Ge on Te's site in free-standing monolayer 2H-MoTe2 was studied in HSE06 (remark: such values missed their lab check), where its (+1/0) defect level above the top of the valence band equals -0.14 eV, its (+1/0) defect level below the bottom of the conduction band equals 1.71 eV, its defect level ε(+1/0) with respect to the vacuum level equals -5.36 eV, its (0/-1) defect level above the top of the valence band equals 1.21 eV, its (0/-1) defect level below the bottom of the conduction band equals 0.36 eV and its defect level ε(0/-1) with respect to the vacuum level equals -4.00 eV. a single Ga atom inserted into an amorphous SiN:H network with 20 at.% H (ground-state site in each structural model, averaged over models) was studied in PBEsol on r2SCAN geometries (remark: not checked against measurements; the glass is a bond-switching model; the guest binds to a flaw of the glass in some cells), where its (+3/+1) defect level above the top of the valence band equals 0.21 eV and its (+1/0) defect level above the top of the valence band equals 2.38 eV. an adatom of O on free-standing monolayer WS2 (2H) under 2% biaxial compression was studied in HSE06 (remark: such values missed their lab check), where its (0/-1) defect level above the top of the valence band equals 2.71 eV, its (0/-1) defect level below the bottom of the conduction band equals -0.16 eV and its defect level ε(0/-1) with respect to the vacuum level equals -3.32 eV. Within HISS, Hf on Ga's site in zinc-blende GaAs in F-43m (net spin 0 μB at charge +1 and 1 μB at charge 0) (remark: this method missed its lab check) is found to have a (+1/0) defect level above the top of the valence band of 1.42 eV and a (+1/0) defect level below the bottom of the conduction band of 0.29 eV. Within DD-r2SCAN, a vacancy of Hf next to interstitial H in HfZrO4 in Pc (an ordered alloy, in its lowest form at each charge) (remark: not checked against measurements) is found to have a (-1/-3) defect level above the top of the valence band of 1.94 eV, a pressure coefficient of ε(-1/-3) − EV of 7 meV/GPa and a pressure coefficient of EC − ε(-1/-3) of 7 meV/GPa. O_i in monoclinic hafnium oxide (overall spin moment 1 μB when the defect charge is -1, 0 μB when it is -2) was studied in HSE06 (remark: one charge is never the lowest (negative U)), where its (-1/-2) defect level above the top of the valence band equals 2.11 eV and its (-1/-2) defect level below the bottom of the conduction band equals 3.61 eV. Within r2SCAN, O_i-Si_La in A-lanthanum oxide (lowest-energy structure taken separately for each charge) (remark: the pair may not be bound; not checked against measurements) is found to have a (+2/+1) defect level above the top of the valence band of 0.42 eV, a pressure coefficient of ε(+2/+1) − EV of 16 meV/GPa and a pressure coefficient of EC − ε(+2/+1) of -14 meV/GPa. Ni on Ge's site in diamond-cubic Ge in Fd-3m (net spin 1 μB at charge -1 and 2 μB at charge -2) was studied in r2SCAN (remark: the spin is unsure; this method missed its lab check), where its (-1/-2) defect level above the top of the valence band equals 0.36 eV and its (-1/-2) defect level below the bottom of the conduction band equals 0.09 eV. Measurements on Ge (Fd-3m) find a defect level above the valence band of 0.22 eV (for Ni, double acceptor, first ionization level) and a defect level below the conduction band of 0.299 eV (for Ni, substitutional double acceptor, -/2-, n-type, Arrhenius activation energy, DLTS). Within G₀W₀@r2SCAN + r2SCAN relaxation energies, Ti on C's site in 4H-SiC in P63mc (on the 2b site with 4 Si neighbours at a mean 1.88 Å) (remark: less sure for a partly filled d or f shell; a charge may not be stable; an unsure finite-size correction; the host's gap may be too narrow; not converged with the cell's size; not checked against measurements) is found to have a (+3/+2) defect level above the top of the valence band of 0.28 eV. P_Dy in bixbyite dysprosium oxide (substitutional site 8a, coordination number 6 with O ligands, mean bond length at the site 2.28 Å) was studied in DD-RSH-CAM (remark: the host's gap may be too wide; 4f levels left out), where its (+2/0) defect level above the top of the valence band equals 4.45 eV and its (+2/0) defect level below the bottom of the conduction band equals 2.29 eV. S substitutional at the Pt site of freestanding single-layer 1T-PtS2 was studied in r2SCAN+rVV10 (remark: such values missed their lab check), where its (+2/+1) defect level above the top of the valence band equals -0.70 eV, its (+2/+1) defect level below the bottom of the conduction band equals 2.76 eV, its defect level ε(+2/+1) with respect to the vacuum level equals -7.38 eV, its (+1/0) defect level above the top of the valence band equals 0.50 eV, its (+1/0) defect level below the bottom of the conduction band equals 1.56 eV and its defect level ε(+1/0) with respect to the vacuum level equals -6.18 eV. Within G₀W₀@r2SCAN + r2SCAN relaxation energies, Sr on Ge's site in GeSi3 in P-4m2 (an ordered alloy) (remark: not converged with the cell's size; not checked against measurements) is found to have a (0/-1) defect level above the top of the valence band of 0.64 eV. As_B in cubic boron arsenide in F-43m, No. 216 (lowest-energy structure taken separately for each charge) was studied in DD-r2SCAN (remark: not checked against measurements), where its (+1/0) defect level above the top of the valence band equals 1.26 eV, its pressure coefficient of ε(+1/0) − EV equals 1 meV/GPa and its pressure coefficient of EC − ε(+1/0) equals -8 meV/GPa. Within HSE06 + a hydrogenic model with r2SCAN's band mass, interstitial Li in ZnInGaO4 in R3m (remark: a lower state may be missing; the host's gap may be too narrow; this method missed its lab check) is found to have a (+1/0) defect level above the top of the valence band of 3.03 eV and a (+1/0) defect level below the bottom of the conduction band of 0.03 eV. Within r2SCAN with HSE06 band edges + a polaron self-interaction correction, Al_Ga in alpha-gallium oxide (remark: the host's gap may be too narrow) is found to have a (+1/0) defect level above the top of the valence band of 0.75 eV and a (+1/0) defect level below the bottom of the conduction band of 3.89 eV. Interstitial H next to interstitial O in α-quartz SiO2 in P3221 (net spin 0 μB at charge +1 and 1 μB at charge 0, in a metastable form at charge 0) was studied in HSE06, where its (+1/0) defect level above the top of the valence band equals 2.34 eV and its (+1/0) defect level below the bottom of the conduction band equals 5.49 eV.